Calculated properties

trigonal NiSTe [P3m1, #156] by r2SCAN+rVV10 → ΔEf -0.28 eV/atom